DFT results

Q: What does r2SCAN on HSE06 geometries give for Sr on the Ga site in β-gallia (C2/m, no. 12) (charge +1, spin 1, on the Ga site with 6 O at a mean 2.00 Å, about Cs symmetry, nucleus: Ga with 6 O at 1.93 to 2.07 Å, 2.07 Å from the atom with the most spin, mean of 2 alike) (remark: a lower, rearranged state exists)?
A: The ⁶⁹Ga quadrupole coupling constant is 13.4 MHz and the spin density integrated over the atom's Voronoi cell is -0.003 electrons.

Task: estimate the DD-PBE0 on HSE06 geometries result for Ir on the Ga site in wurtzite gallium(III) nitride (charge +1, spin 1/2, about Cs symmetry, nucleus: Ga with 4 N at 1.94 to 1.99 Å, 3.25 Å from the atom with the most spin, mean of 2 alike).
Answer: ⁶⁹Ga quadrupole coupling constant 12.5 MHz and spin density integrated over the atom's Voronoi cell 0.009 electrons

Q: What does r2SCAN on HSE06 geometries give for a complex of La on the Al site and Ga on the Al site in α-aluminium oxide (R-3c, no. 167) (charge +1, spin 1/2, about C1 symmetry, nucleus: Ga with 5 O at 1.82 to 2.12 Å, part of the defect, 2.36 Å from the atom with the most spin)?
A: The ⁶⁹Ga quadrupole coupling constant is 27.0 MHz and the spin density integrated over the atom's Voronoi cell is -0.005 electrons.